Calculated properties

Compound & Symmetry & Case & Functional & Remark & Result \\
\hline
tetragonal AlB$_{4}$N$_{4}$As & #119 & - & r2SCAN & - & lattice constant a 2.828 Å; lattice constant c 20.33 Å \\
monoclinic CsSiTe$_{3}$ & #9 & bismuth at the silicon position (Bi$_{\mathrm{Si}}$) (site 1 of 2), 1/8 substitution & r2SCAN & - & lattice constant a 8.616 Å; lattice constant b 14.20 Å; lattice constant c 13.79 Å; mean distance from the doped site to its 4 nearest neighbours 2.940 Å; change in volume per atom 1.891 % \\
trigonal Ga$_{3}$In$_{3}$Se$_{5}$Te & #156 & thallium at the indium position (Tl$_{\mathrm{In}}$) (site 3 of 3), 1/9 substitution & r²SCAN+D3(BJ) & - & lattice constant a 3.946 Å; lattice constant c 24.92 Å; mean distance from the doped site to its 4 nearest neighbours 2.745 Å; change in volume per atom 0.204 % \\
Ru3Pt4NiAl4 & Cm & Pb substituting for Pt (next to 3 Al and 5 Ru), 1 in 12 & r2SCAN & - & lattice constant a 6.785 Å; lattice constant b 3.949 Å; lattice constant c 15.44 Å; mean distance from the doped site to its 8 nearest neighbours 2.833 Å; change in volume per atom 2.114 % \\
phi-In$_{2}$Ag & #140 & nickel at the silver position (Ni$_{\mathrm{Ag}}$), 1/8 substitution & r2SCAN & - & lattice constant a 6.851 Å; lattice constant c 5.600 Å; mean distance from the doped site to its 10 nearest neighbours 2.804 Å; change in volume per atom -2.421 % \\
scheelite-type strontium molybdate(VI) & #88 & gallium at the molybdenum position (Ga$_{\mathrm{Mo}}$), 1/4 substitution & r2SCAN & - & lattice constant a 5.424 Å; lattice constant c 12.05 Å; mean distance from the doped site to its 4 nearest neighbours 1.851 Å; change in volume per atom 0.697 % \\
orthorhombic BiSr$_{2}$RbO$_{5}$ & #71 & nitrogen at the oxygen position (N$_{\mathrm{O}}$) (6-fold site), 1/20 substitution & r2SCAN & - & lattice constant a 4.249 Å; lattice constant b 6.339 Å; lattice constant c 11.62 Å; mean distance from the doped site to its 2 nearest neighbours 2.146 Å; change in volume per atom 0.856 % \\
orthorhombic In$_{3}$Au$_{4}$MgSr$_{2}$ & #21 & - & r2SCAN & - & lattice constant a 6.612 Å; lattice constant b 6.649 Å; lattice constant c 11.29 Å \\
ScAuGa & P31m & Ni substituting for Au (next to 6 Ga and 3 Sc), 1 in 9 & r2SCAN & - & lattice constant a 7.302 Å; lattice constant c 3.472 Å; mean distance from the doped site to its 9 nearest neighbours 2.616 Å; change in volume per atom -2.114 % \\
monoclinic AlBrI$_{2}$ & #8 & - & HSE06+D3 & - & lattice constant a 14.20 Å; lattice constant b 4.080 Å; lattice constant c 6.197 Å \\
Ge3S2Se & P21/m & - & r²SCAN+rVV10 & - & lattice constant a 5.782 Å; lattice constant b 3.665 Å; lattice constant c 12.43 Å \\
tetragonal MoTaN & #129 & boron at the nitrogen position (B$_{\mathrm{N}}$), 1/8 substitution & r2SCAN & - & lattice constant a 3.095 Å; lattice constant c 7.811 Å; mean distance from the doped site to its 6 nearest neighbours 2.204 Å; change in volume per atom 1.101 % \\
Nb5Si4 & P63/mcm & - & r2SCAN & - & lattice constant a 7.821 Å; lattice constant c 5.326 Å \\
cubic Ga$_{6}$CrLa$_{2}$ & #225 & - & PBEsol & not the ground state & lattice constant a 8.886 Å \\
cubic Zn$_{4}$WHf & #216 & - & r2SCAN & - & lattice constant a 7.065 Å \\
monoclinic W$_{3}$TaS$_{3}$Se$_{5}$ & #8 & - & r²SCAN+rVV10 & - & lattice constant a 26.16 Å; lattice constant b 3.292 Å; lattice constant c 5.701 Å \\
trigonal CoFe$_{2}$Sr$_{3}$O$_{9}$ & #164 & tantalum at the strontium position (Ta$_{\mathrm{Sr}}$) (site 1 of 2), 1/9 substitution & r2SCAN & - & lattice constant a 5.353 Å; lattice constant c 6.545 Å; mean distance from the doped site to its 12 nearest neighbours 2.429 Å; change in volume per atom -2.090 % \\
wurtzite-derived MoZn$_{3}$N$_{4}$ & - & carbon at the nitrogen position (C$_{\mathrm{N}}$) (site 2 of 3), 1/16 substitution & r2SCAN & - & lattice constant a 6.474 Å; lattice constant b 5.664 Å; lattice constant c 5.329 Å; mean distance from the doped site to its 4 nearest neighbours 2.024 Å; change in volume per atom 0.537 % \\
Cd5HgS2Te4 & P3m1 & As substituting for Te (site 4 of 4), 1 in 12 & r2SCAN & - & lattice constant a 4.444 Å; lattice constant c 21.95 Å; mean distance from the doped site to its 4 nearest neighbours 2.566 Å; change in volume per atom -1.791 % \\
tetragonal ZnBa$_{3}$N$_{2}$O & #123 & selenium at the nitrogen position (Se$_{\mathrm{N}}$), 1/8 substitution & r2SCAN & - & lattice constant a 4.164 Å; lattice constant c 9.334 Å; mean distance from the doped site to its nearest neighbour 2.217 Å; change in volume per atom 4.665 % \\
monoclinic Sn$_{2}$CaSb$_{2}$ & #11 & - & PBEsol & doubtful: the k-mesh, or the interpolation on it, may be too coarse & lattice constant a 4.585 Å; lattice constant b 4.490 Å; lattice constant c 13.27 Å \\
tetragonal PtRh$_{2}$Mg & #123 & copper at the rhodium position (Cu$_{\mathrm{Rh}}$), 1/16 substitution & r2SCAN & - & lattice constant a 3.859 Å; lattice constant c 3.887 Å; mean distance from the doped site to its 12 nearest neighbours 2.728 Å; change in volume per atom -0.283 % \\
Ga5Al3P3As5 & P3m1 & - & r2SCAN & - & lattice constant a 3.943 Å; lattice constant c 25.99 Å \\
orthorhombic Nb$_{3}$TaN$_{4}$ & #25 & vanadium at the niobium position (site 2 of 3), 8.33% V substitution & r2SCAN & - & lattice constant a 2.958 Å; lattice constant b 5.570 Å; lattice constant c 5.117 Å; mean distance from the doped site to its 6 nearest neighbours 2.180 Å; change in volume per atom -1.109 % \\
rhombohedral Zn$_{5}$Cd$_{2}$S$_{7}$ & #160 & - & r2SCAN & - & lattice constant a 3.891 Å; lattice constant c 67.69 Å \\
monoclinic Sn$_{3}$Ge$_{4}$S$_{3}$Te$_{4}$ & #8 & - & r2SCAN & - & lattice constant a 7.885 Å; lattice constant b 4.149 Å; lattice constant c 23.79 Å; β of the conventional cell 99.54 ° \\
orthorhombic cobalt diselenide & - & magnesium at the cobalt position (Mg$_{\mathrm{Co}}$), 1/8 substitution & r2SCAN & - & lattice constant a 4.920 Å; lattice constant b 5.889 Å; lattice constant c 3.652 Å; mean distance from the doped site to its 6 nearest neighbours 2.591 Å; change in volume per atom 3.740 % \\
tetragonal Cu$_{4}$La$_{2}$Ge$_{3}$As & #99 & bismuth at the germanium position (Bi$_{\mathrm{Ge}}$) (site 1 of 3), 1/9 substitution & r2SCAN & - & lattice constant a 4.263 Å; lattice constant c 10.25 Å; mean distance from the doped site to its 5 nearest neighbours 2.739 Å; change in volume per atom 2.702 % \\
orthorhombic CuSiO$_{3}$ (copper(II) metasilicate) & #51 & silver at the copper position (Ag$_{\mathrm{Cu}}$), 1/8 substitution & r²SCAN+rVV10 & not the ground state; doubtful & lattice constant a 8.650 Å \\
CuAl2-type NiTa$_{2}$ & - & vanadium at the nickel position, 1/8 substitution & r2SCAN & - & lattice constant a 6.208 Å; lattice constant c 4.869 Å; mean distance from the doped site to its 10 nearest neighbours 2.630 Å; change in volume per atom 1.155 % \\
rhombohedral Zn$_{4}$HgS$_{2}$Te$_{3}$ & #160 & - & r2SCAN & - & lattice constant a 4.178 Å; lattice constant c 51.74 Å; density 5.790 g/cm³; mean distance to the nearest neighbour 2.488 Å; shortest distance between two atoms 2.323 Å \\
orthorhombic GaLaCaSi & #38 & - & r2SCAN & - & lattice constant a 4.095 Å; lattice constant b 4.558 Å; lattice constant c 11.15 Å \\